First-principles data

| Formula | Symmetry | Case | Method | Remark | Result |
|---|---|---|---|---|---|
| Si(nPr)Cl3 adsorbed on β-Si3N4(0001) with 6.0 F and 6.0 NH per nm² | - | molecular adsorption, coverage 0.67 nm⁻² | r2SCAN+rVV10 | not checked against measurements | ΔE_ads (negative means binding) -0.52 eV |
| clean (100)-oriented TiN surface | - | reaction HfCp(OMe)3 → C8H13HfO3* + H* (by C-H scission, with the H going to the surface's N; HfCp(OMe)3 = (cyclopentadienyl)trimethoxohafnium), slab cell with a surface area of 1.16 nm² | RPBE//r2SCAN+rVV10 | r2SCAN+rVV10 missed its lab check on barriers; crowded by its periodic images | activation energy from the adsorbed state 1.37 eV; E_TS − E(separated reactants) 1.16 eV |
| LiF bulk phase | Fm-3m | etch reaction LiF(s) + NMe3(g) → LiF(NMe3)(g) | HSE06-D3(BJ)//r2SCAN+rVV10 | only r2SCAN+rVV10 has a lab check's verdict | ΔE_rxn per atom removed (overall reaction) 2.22 eV |
| Ru(EtCp)2 adsorbed on hydroxylated monoclinic ZrO2(-111), with 4.5 bridging OH per nm² | - | molecular adsorption, coverage 0.75 nm⁻² | r2SCAN+rVV10 | - | substrate deformation energy E_def,sub 0.06 eV; E_def(adsorbate) 0.03 eV; adsorbate-surface interaction energy E_int at the adsorbed geometry -1.14 eV; nonlocal vdW term of the adsorption energy -0.67 eV |
| amorphous SiO2 surface bearing 1.4 free OH groups per square nanometer | - | etch step (*O)3SiF + HF(g) → (*O)2SiF2 + *OH (HF breaking the Si-O back bond), attack on the 1.65 Å bond of the Si with pre-reaction bonds to F (1.58 Å) and O (1.63, 1.63, 1.65 Å), in a cell of 1.45 nm² | rev-vdW-DF2//r2SCAN+rVV10 | not checked against measurements; one patch of a glass that a learned potential made; one site of one small amorphous model; the surface is metastable, as it has a lower form | adsorption energy of the pre-reaction complex (negative if exothermic) -0.58 eV |
| Mo2N(001) slab (β phase, Mo/N termination) with Mo(NH)(CO)3 adsorbed | - | - | RPBE//rev-vdW-DF2 | the same calculation in rev-vdW-DF2 missed its lab check | formation energy (reference states: Mo(s), CH4(g), H2O(g), NH3(g), H2(g)) 5.21 eV |
| Si-Si bond scission by HF2⁻(aq) at the SiH2-SiH2 unit of cyclo-SiH2(SiH2)3 (a molecular model of a-Si) | - | 3 extra explicit H2O, [etchant] = 1 M, associative pathway | ωB97M-V/C-PCM//B3LYP-D4 | this method missed its lab check; no saddle was found, so a constrained structure stands in for it | ΔG of TS3 vs. separated reactants (Si-F bond forming, 2 H transfers, 25 °C) 38.6 kJ mol⁻¹ |
| HZO (HfZrO4) | Pc, no. 7 | vacancy–vacancy complex (V_O–V_O), atomically ordered alloy, global-minimum geometry for each charge state q | r²SCAN | its two charges lie on unlike sites or axes; not checked against measurements | charge-state transition level (+/0) referenced to the VBM 3.15 eV; pressure dependence of the (+1/0) level above E_V, d(E_T − E_V)/dP -6 meV/GPa; ∂(E_CBM − ε(+1/0))/∂P 19 meV/GPa |
| antipolar orthorhombic (Pbca) Hf0.5Zr0.5O2 doped with 6.25 cat.% Ti | - | coherent with the (001) plane of the polar phase at -1% biaxial strain, in its own most stable orientation, one SQS supercell (Hf15Zr15Ti2O64) | GGA-PBEsol | not checked against measurements | total energy relative to the ferroelectric orthorhombic (Pca2_1) film -17.2 meV per formula unit |
| pristine W(110) | - | O atom (bonded to Ru, and to 3 W of the surface; one of 3 alike) of intact adsorbed RuO4, surface coverage 0.88 nm⁻² | RPBE ΔSCF on r2SCAN+rVV10 geometries | its lab check passed, but had no case like this; partly dissociated, with a bond stretched by over 18%; at best metastable, as a reacted form is lower | Fermi-referenced O 1s XPS binding energy calibrated to a single measured peak 531.20 eV |
| amorphous InGaZnO4 (cooled at 270 K/ps) | - | O atom (bonded to 1 In, 2 Ga and 1 Zn; 3.56 Å from the defect) at an O vacancy holding two H (charge +2; as one H on metal and a hydroxyl; the missing O was bonded to 1 In, 1 Ga and 2 Zn; nearest metals Ga at 1.8 Å, In at 2.1 Å, Zn at 2.4 Å, Zn at 2.5 Å and In at 3.5 Å) | LAK on r2SCAN geometries | such values missed their lab check; a learned potential made the glass | nuclear quadrupole coupling constant C_Q of ¹⁷O 4.43 MHz |
| MoF4Cl2⁺ → MoF4Cl⁺ + Cl (gas phase) | - | - | ωB97M-V//ωB97X-D3(BJ) | not checked against measurements | dissociation energy D_0 0.53 eV |
| aqueous acid–base equilibrium [TaF4(OH)(H2O)] ⇌ H⁺ + [TaF4(OH)2]⁻ | - | - | r2SCAN-D4/SMD//B3LYP-D4 with 12 explicit outer waters | the same calculation in ωB97M-V/SMD missed its lab check; the method's mean absolute error on like measurements is 2.6 log units | acid dissociation constant (pKa) at 25 °C 1.0 |
| amorphous Ga-Zn oxide (Ga:Zn = 5:1) | - | Ga atom (neighbours O at 1.85, 1.87 and 1.89 Å; H at 1.54 Å; nearest metal Ga at 3.02 Å; 1.54 Å from the defect) at interstitial H (charge -1; as H on metal; nearest metals Ga at 1.5 Å, Ga at 1.8 Å, Ga at 3.0 Å, Ga at 3.1 Å and Ga at 3.2 Å) | r2SCAN ΔSCF | not checked against measurements; a learned potential made the glass; usually not the lowest form at this charge; without the cell's charged background, about 0.2 eV higher per unit of positive charge | Ga 2p chemical shift in binding energy, referenced to the average of all Ga sites in the defect-free film -0.23 eV |
| gaseous V(OH)3⁺ | - | cation of: trihydroxovanadium | ωB97M-V//ωB97X-D3(BJ) | - | ground-state spin multiplicity (2S + 1) 2 |
| 5-layer stack of WSe2 in AbA BcB CaC BcB AbA stacking | - | sites labeled bottom to top, uppercase for anions and lowercase for cations | HSE06 on r2SCAN+rVV10 geometries | not checked against measurements | vacuum-aligned VBM at Γ (upper-side vacuum) -5.179 eV; layer-projected weight of the valence band maximum (VBM) on layer 1 from the bottom 4 %; layer-projected weight of the valence band maximum (VBM) on layer 2 from the bottom 24 %; layer-projected weight of the valence band maximum (VBM) on layer 3 from the bottom 43 %; layer-projected weight of the valence band maximum (VBM) on layer 4 from the bottom 24 %; layer-projected weight of the valence band maximum (VBM) on layer 5 from the bottom 4 % |
| bare Mo(110) | - | Mo(CO)6 adsorbed on a full inhibitor layer of trimethoxy(phenyl)silane (bound by SiPh(OMe)3 → SiC9H13O3* + ½ H2; 1.3 per nm²), 1.54 nm² cell | transition-state theory on rev-vdW-DF2//r2SCAN+rVV10 | not checked against measurements; with estimated vibrations | log10 of the rate coefficient for molecular desorption in s⁻¹ at 150 °C 12.1 |
| the reaction CH3CC* → CH3C* + C* on Ru/Si-terminated CsCl-type RuSi(110) | - | - | RPBE//rev-vdW-DF2 | not checked against measurements | ΔE_rxn (species adsorbed separately) 0.89 eV |
| transition state for H penetration into the Rh(100) surface | - | H coverage 1.7 × 10¹⁴ cm⁻², lowest-energy adsorption site ↔ lowest-energy subsurface site no deeper than 2.15 Å | rev-vdW-DF2 | - | height of H relative to the top atomic plane of the clean surface -1.03 Å; distance from the hydrogen atom to its nearest rhodium neighbor 1.63 Å; Bader charge on H -0.07 e |
| amorphous indium gallium zinc oxide with an atomic ratio of In:Ga:Zn = 1:2:1 | - | O atom (bonded to 2 In and 1 Ga; 2.40 Å from the defect) at an O vacancy (charge 0; the missing O was bonded to 1 In and 2 Ga; nearest metals In at 1.6 Å, Ga at 1.7 Å, Ga at 2.9 Å, In at 3.1 Å and Zn at 3.4 Å) | HSE06 on r2SCAN geometries | such values missed their lab check; a learned potential made the glass; includes a lasting rearrangement of the glass | nuclear quadrupole coupling constant C_Q of ¹⁷O -4.05 MHz |
| zirconium diboride (ZrB2) | P6/mmm, no. 191 | substitutional Ni on the B site (Ni_B) | optB86b-vdW on r2SCAN geometries | not checked against measurements; may not be converged with the cell's size | E_sol(Ni), μ_Ni = E_bulk(Ni), μ_B = E_bulk(B) 2.03 eV |
| ZrCo3B2 | P6/mmm, no. 191 | - | GGA-PBEsol | not checked against measurements; the lattice has imaginary phonons at 295 K in one or more functionals | resistivity–mean free path product for transport along a, constant-λ approximation 23.1 ×10⁻¹⁶ Ω m²; ρ₀λ product along c (constant mean free path approximation) 4.52 ×10⁻¹⁶ Ω m²; product of bulk resistivity and electron mean free path, averaged over current directions, with constant mean free path 9.75 ×10⁻¹⁶ Ω m² |
| aqueous deprotonation step [WO(O2)2(OH)(H2O)]⁻ → [WO(O2)2(OH)2]²⁻ + H⁺ | - | ligand, in any protonation state: peroxide | PBE0-D3(BJ)/SMD//B3LYP-D4 with no outer waters and a literature proton hydration energy | the same calculation in ωB97M-V/SMD missed its lab check; the method's mean absolute error on like measurements is 4.1 log units | acid dissociation constant (pKa) at 25 °C 15.0 |
| H2S/TiC(100) adsorption system with a bare substrate | - | molecular adsorption, coverage 0.82 nm⁻² | r2SCAN+rVV10 | at best metastable, as a reacted form is lower in r2SCAN+rVV10 | substrate deformation energy E_def,sub 0.04 eV; E_def(adsorbate) 0.00 eV; adsorbate-surface interaction energy E_int at the adsorbed geometry -0.59 eV; nonlocal vdW term of the adsorption energy -0.17 eV; change in zero-point energy upon adsorption 0.07 eV; highest harmonic vibrational frequency of the adsorbate 2670 cm-1 |
| dissociative electron capture by gaseous SO(OH) to form the SO⁻ anion and neutral OH | - | - | ωB97M-V//ωB97X-D3(BJ) | not checked against measurements | minimum energy thermochemically required for the reaction at 0 K 1.79 eV |
| substitutional tin on an tantalum site in a-Ta2N | - | unweighted average over sites | r²SCAN | a learned potential made the glass | Bader charge of Sn -0.10 e; atomic volume of Sn from Bader analysis 19.9 Å³; magnetic moment of the tin atom, m(Sn) 0.0 Bohr magnetons; nearest-neighbour distance from Sn 2.42 Å |
| amorphous indium gallium zinc oxide with an atomic ratio of In:Ga:Zn = 3:1:2 | - | random O atom, pristine | r2SCAN with a full core hole | such values missed their lab check; a learned potential made the glass | mean O K-edge absorption onset over 32 sites (cross-section threshold 0.25 Mb, 1 eV broadening, calibrated to the measured ZnO peak) 531.80 eV; O K-edge XAS leading-edge position at a cross section of 0.25 Mb, minimum over 32 absorbing sites, with 1 eV broadening and energies calibrated to the measured ZnO peak 530.92 eV; highest site-resolved O K-edge NEXAFS onset (32 sites, threshold of 0.25 Mb, spectra broadened by 1 eV and calibrated to the experimental peak of ZnO) 532.91 eV; 1σ scatter of the O K-edge XAS onset over 32 sites 0.46 eV; average K-edge X-ray absorption threshold of the 4 oxygen sites bound to 3 In, taken where the cross section reaches 0.25 Mb with 1 eV broadening and calibration against the measured peak of ZnO 531.27 eV; mean O K-edge absorption threshold energy over the 8 sites coordinated to 3 In and 1 Zn (defined at 0.25 Mb, 1 eV broadening, energy axis calibrated on the measured ZnO peak) 531.82 eV |
| α-alumina | R-3c, no. 167 | La–C complex (La_Al–C_O), q = 0, point group C1 | r²SCAN | - | C–O bond length at the defect 1.718 Å; total spin magnetic moment 0 Bohr magnetons |
| substitutional defect Bi_W in an unsupported 2H-WS2 sheet one monolayer thick | - | - | rev-vdW-DF2 | not checked against measurements | formation energy when neutral (from solid Bi and bcc W) 6.22 eV |
| bare (010) surface of NiSi (space group Pnma, b < a and b < c) | - | C atom (bonded to H and 2 C, and to Ni of the surface; one of 2 alike) of intact adsorbed aniline, surface coverage 0.89 nm⁻² | RPBE ΔSCF on r2SCAN+rVV10 geometries | not checked against measurements; the thin slab distorts; the surface is metastable, as it has a lower form | shift in carbon 1s binding energy, after addition of the substrate's work function before adsorption, from that of carbon bonded to H and 2 C in aniline vapour (1.39 and 1.39 Å from its non-hydrogen neighbours) -0.64 eV |
| gaseous BH(OH)2 | - | name: dihydroxyborane | B2GP-PLYP-D3(BJ)//ωB97X-D3(BJ) | not checked against measurements | first vertical ionization energy 12.38 eV; adiabatic IP 11.14 eV |
| gas-phase dissociative electron attachment e⁻ + Zr(NH2)2(NMe2) → Zr(NH2)2 + NMe2⁻ | - | - | CCSD(T)//ωB97X-D3(BJ) | not checked against measurements; a ground state's spin is unsure | minimum energy thermochemically required for the reaction at 0 K 3.60 eV |